First-principles data

crystal	symmetry	method	photon energy at which the direct absorption coefficient reaches 1 μm⁻¹ [eV]	calculated onset energy in excess of the band gap Eg [eV]	photon energy at which the direct absorption coefficient reaches 10 μm⁻¹ [eV]	absorption coefficient at 589 nm from direct transitions [per μm]	limiting efficiency of a 0.5-micrometre-thick solar cell based on the direct absorption spectrum [%]
orthorhombic Na2NiInF7	Pnma, #62	r2SCAN+U shifted to the HSE06 gap	6.36	0.97	7.33	0.00	0.0